DFT results

At the PBEsol level, BaPdSn2 (space group R-3m) shows an electrical resistivity at 300 K of 21.8 μΩ-cm.

At the r²SCAN level, BaSr2CaPd (space group P4/mmm) shows an electrical resistivity at 300 K of 31.2 μΩ-cm.

As measured, unstrained RuO2 (P42/mnm) has a resistivity of 50 μΩ cm (approximate value). At the r²SCAN level, rutile RuO2 (+1.5% [100] uniaxial strain) shows an electrical resistivity at 300 K of 32.6 μΩ-cm.

At the PBEsol level, RhPtCu4 (space group P4/mmm) shows an electrical resistivity at 300 K of 8.0 μΩ-cm.

According to PBEsol, RuCu4Al3 (space group P3m1) has an electrical resistivity at 300 K of 32.4 μΩ-cm.

At the PBEsol level, AuIn (space group P6_3/mmc) shows an electrical resistivity at 300 K of 11.0 μΩ-cm.

At the r²SCAN level, Hf3TiCN3 (space group Immm) shows an electrical resistivity at 300 K of 18.0 μΩ-cm.

At the r²SCAN level, TiMo3 (space group Fm-3m) shows an electrical resistivity at 300 K of 8.6 μΩ-cm.

According to r²SCAN, CdSc2O (space group R3m) (on the lattice of MgSc2O) has an electrical resistivity at 300 K of 61.0 μΩ-cm.

According to r²SCAN, La3CdAl3Ge2 (space group P-62m) (remark: doubtful) has an electrical resistivity at 300 K of 146.5 μΩ-cm.

At the PBEsol level, LaPdSi (space group P-6m2) shows an electrical resistivity at 300 K of 57.2 μΩ-cm.

According to PBEsol, AuCu4In (space group F-43m) has an electrical resistivity at 300 K of 9.8 μΩ-cm.

At the PBEsol level, Zr2CO (space group R-3m) shows an electrical resistivity at 300 K of 14.9 μΩ-cm.

At the PBEsol level, LaScSe2 (space group R-3m) shows an electrical resistivity at 300 K of 24.2 μΩ-cm.

At the r²SCAN level, TiGeAs (space group P4/nmm) shows an electrical resistivity at 300 K of 23.6 μΩ-cm.

According to PBEsol, BaAgAl (space group P4/nmm) has an electrical resistivity at 300 K of 95.6 μΩ-cm.

At the PBEsol level, CaCuAl (space group P-62m) shows an electrical resistivity at 300 K of 15.3 μΩ-cm.

According to PBEsol, Zr2AlIn (space group Pmmm) has an electrical resistivity at 300 K of 22.9 μΩ-cm.

At the PBEsol level, TaMoCo6 (space group P-6m2) shows an electrical resistivity at 300 K of 14.9 μΩ-cm.

At the PBEsol level, Ni3In2Sn (space group P6/mmm) shows an electrical resistivity at 300 K of 9.2 μΩ-cm.

Measurements on CoSi2 (Fm-3m) find a resistivity of 15 μΩ cm (fluorite, 298 K, approximate). At the r²SCAN level, CaF2-type CoSi2 shows an electrical resistivity at 300 K of 8.9 μΩ-cm.

At the r²SCAN level, SrAu2MgGe (space group Imm2) shows an electrical resistivity at 300 K of 26.4 μΩ-cm.

According to r²SCAN, ZnRuAs (space group P4/nmm) has an electrical resistivity at 300 K of 37.7 μΩ-cm.

At the r²SCAN level, W4Ti2C3Si3 (space group P3m1) shows an electrical resistivity at 300 K of 103.7 μΩ-cm.